Calculations on substitutional Hg on the Li site (Hg_Li) in LiVN2 [I-42d] (site fraction 1/8) with r2SCAN+D3(BJ)-ATM yield a ΔE_sub of 3.53 eV. With DFT (r2SCAN), we obtain for substitutional Ge on the Al site (GeAl) (7-fold site) in YPd4Al3 [R-3m] (site fraction 1/12) a ΔE_sub of 0.57 eV. With DFT (PBEsol), we obtain for Si substituting for Ga in Mg8Ga [I4/mmm] (1 in 8) a ΔE_sub of 0.36 eV. With hybrid DFT (HSE06), we obtain for substitutional Pb on the Tl site (PbTl) in PdAgTl2Cl6 [Fm-3m] (site fraction 1/8) (remark: doubtful) a ΔE_sub of 0.12 eV. Calculations on substitutional P on the Bi site (PBi) (4-fold site) in IrBi3O7 [Cmcm] (site fraction 1/12) with DFT (PBEsol) (remark: doubtful: the cell's symmetry or starting geometry may have kept it from a lower structure) yield a ΔE_sub of -0.03 eV. Calculations on substitutional Zn on the In site (ZnIn) in Au3Ag7In2 [P2/m] (site fraction 1/4) with DFT (PBEsol) yield a ΔE_sub of 0.31 eV. Calculations on substitutional Ta on the Sc site (TaSc) in ScPtGa [Pnma] (site fraction 1/8) with OFR2 (remark: doubtful: it includes the strain energy of another functional's geometry) yield a ΔE_sub of 2.00 eV. Calculations on substitutional Lu on the Sc site (LuSc) in LaScTiIr2 [I-4m2] (site fraction 1/5) with PET-OMAD-S (machine-learned potential) yield a ΔE_sub of 0.41 eV. With DFT (r2SCAN), we obtain for substitutional Pb on the Al site (PbAl) (site 2 of 3) in InAl3B2As6 [P1] (site fraction 1/6) a ΔE_sub of 2.41 eV. With r2SCAN+SOC, we obtain for substitutional Sn on the Ge site (SnGe) (site 1 of 2) in La8Ge5Bi [I-4] (site fraction 1/10) a ΔE_sub of 0.21 eV. Calculations on substitutional In on the Ge site (InGe) in GeSi12C [R3m] (site fraction 1/4) with hybrid DFT (HSE06) (remark: doubtful: it includes the strain energy of another functional's geometry) yield a ΔE_sub of 1.67 eV. Calculations on substitutional Sb on the Si site (SbSi) in MoNi2Si2 [P4/mbm] (site fraction 1/12) with DFT (LDA) (remark: doubtful: it includes the strain energy of another functional's geometry) yield a ΔE_sub of 2.71 eV. With hybrid DFT (HSE06), we obtain for substitutional Nb on the Sc site (NbSc) (7-fold site) in Sc4Ir3 [R-3m] (site fraction 1/16) a ΔE_sub of 0.57 eV. With BEEF-vdW, we obtain for substitutional Ga on the Zn site (GaZn) in Zr3Pd3Zn2Al [Cm] (site fraction 1/12) (remark: doubtful: it includes the strain energy of another functional's geometry) a ΔE_sub of -0.53 eV. With DFT (PBEsol), we obtain for substitutional In on the Ag site (InAg) in AgNCO [R-3] (site fraction 1/6) a ΔE_sub of -0.04 eV. With SevenNet-0 (machine-learned potential), we obtain for substitutional Se on the Te site (SeTe) (5-fold site) in TaCoTe2 [P2_1/c] (site fraction 1/16) (remark: doubtful: it includes the strain energy of another functional's geometry) a ΔE_sub of -0.56 eV. Calculations on Ga substituting for Al (next to 4 Al and 8 Pt) in Pt4CuAl3 [C2/m] (1 in 12) with hybrid DFT (HSE06) yield a ΔE_sub of 0.96 eV. With DFT (PBEsol), we obtain for Au substituting for Rh in BaRh3B2 [P6/mmm] (1 in 18) a ΔE_sub of 1.59 eV. With r2SCAN+D3(BJ)-ATM, we obtain for substitutional Zn on the Ir site (ZnIr) in D019 WIr3 [P6_3/mmc] (site fraction 1/18) a ΔE_sub of 0.89 eV. With SOGGA11, we obtain for Si substituting for Ga in AgCu2GaS4 [I-42m] (1 in 4) (remark: doubtful: it includes the strain energy of another functional's geometry) a ΔE_sub of -0.53 eV. With r2SCAN+rVV10, we obtain for substitutional Ga on the Sn site (GaSn) (next to 8 In and 4 Sn) in In4Sn5 [I4/mmm] (site fraction 1/15) (remark: doubtful) a ΔE_sub of 0.15 eV. Calculations on substitutional Fe on the Ti site (FeTi) in D022 TiAl3 (site fraction 1/9) with DFT (r2SCAN) yield a ΔE_sub of 1.49 eV. Calculations on Al substituting for Ga (site 2 of 3) in Mg2NiGa8 [Cmmm] (1 in 24) with DFT (r2SCAN) yield a ΔE_sub of 0.02 eV. Calculations on substitutional Hg on the Na site (HgNa) in NaBe4As3 [P4/mmm] (site fraction 1/8) with DFT (PBEsol) yield a ΔE_sub of 1.77 eV.